Calculated properties

KNa3Ag2SbBi (Pm, No. 6) | r2SCAN | alloy formation enthalpy from the Amm2 parent compounds Na4Ag2SbBi and K4Ag2SbBi: 18.39 meV/atom